Calculated properties

Formula, Space group, Method, Result
MgNb2Rh3, P4/mmm, PBEsol, lowest optical-branch frequency at the BZ center (negative for an imaginary mode) 85.98 cm^-1
BaAl₂B₂O₇, "R32, rhombohedral", PBEsol, cell volume per atom 13.6 A^3/atom